Simulation summary

Within PET-OMat-S (machine-learned potential), the copper indium gallium oxide Cu2InGaO4 (Pmma, No. 51) is found to have a lowest zone-center optical phonon frequency (negative if imaginary) of 40.80 1/cm, a κ_l,avg (300 K) of 9.247 W/m-K and an average κ_L at room temperature (isotopically pure) of 9.303 W/m-K. Cd2GeSiP4 (I-4) (at 3 GPa) was studied in PBEsol, where its lowest zone-center optical phonon frequency (negative if imaginary) equals 57.13 1/cm. Within PBEsol, Zn2Ge2P3Sb (C2, No. 5) (-3.6% uniaxial strain along [010], other dimensions held) is found to have a lowest zone-center optical phonon frequency (negative if imaginary) of 69.02 1/cm. Within PBEsol, HfZr2NbN4 (P3m1) is found to have a lowest zone-center optical phonon frequency (negative if imaginary) of 102.6 1/cm, a phonon-induced electrical resistivity parallel to the basal plane at room temperature of 78.44 μΩ cm, a c-axis ρ_e-ph at room temperature of 13.96 μΩ cm, an electron-phonon coupling parameter of 0.492 and an electron mean free path at room temperature of 4.998 nm. Within r2SCAN, the magnesium cadmium telluride MgCd3Te4 (P-4m2, No. 115) is found to have a lowest zone-center optical phonon frequency (negative if imaginary) of 33.38 1/cm. Within PBEsol, ZrGe5N8 (R-3m) is found to have a lowest zone-center optical phonon frequency (negative if imaginary) of 77.71 1/cm. Within PET-OMAD-S (machine-learned potential), the tantalum ruthenium nitride TaRuN (P4/nmm, No. 129) is found to have a lowest zone-center optical phonon frequency (negative if imaginary) of 59.62 1/cm. Within PBEsol, SrCaRh4Sn4 (Cmmm) is found to have a lowest zone-center optical phonon frequency (negative if imaginary) of 49.47 1/cm. Within PET-OMat-S (machine-learned potential), the barium hafnium manganese oxide Ba2HfMnO6 (Fm-3m, No. 225) (remark: not the ground state) is found to have a lowest zone-center optical phonon frequency (negative if imaginary) of 126.6 1/cm. Within PBEsol, CdHg5S4Te2 (P3m1, No. 156) is found to have a lowest zone-center optical phonon frequency (negative if imaginary) of 14.48 1/cm. Within PET-OMat-S (machine-learned potential), Pt2Al3 (I4/mmm) (on the lattice of Co2Al3) is found to have a lowest zone-center optical phonon frequency (negative if imaginary) of 93.16 1/cm. the magnesium cadmium zinc oxide MgCdZnO3 (P63mc, No. 186) was studied in PET-OMAD-S (machine-learned potential), where its lowest zone-center optical phonon frequency (negative if imaginary) equals 36.86 1/cm, its κ_l,avg (300 K) equals 13.51 W/m-K, its phonon thermal conductivity perpendicular to the c-axis at room temperature equals 15.73 W/m-K, its κ_L along the c axis at room temperature equals 9.049 W/m-K and its average κ_L at room temperature (isotopically pure) equals 14.17 W/m-K. Within PBEsol, RhSn2 (Fm-3m) (-1% biaxial strain in the (001) plane) is found to have a lowest zone-center optical phonon frequency (negative if imaginary) of 138.6 1/cm. Within PET-OMat-S (machine-learned potential), the indium mercury bismuth arsenide InHgBi2As2 (Pm, No. 6) (on the lattice of CdHgBi2As2) is found to have a lowest zone-center optical phonon frequency (negative if imaginary) of 30.55 1/cm. ditantalum silicide (I4/mcm, No. 140) (-1.5% biaxial strain in the (001) plane) was studied in PBEsol, where its lowest zone-center optical phonon frequency (negative if imaginary) equals 98.21 1/cm. sodium tungstate (I-42m, No. 121) was studied in r2SCAN, where its lowest zone-center optical phonon frequency (negative if imaginary) equals 118.3 1/cm.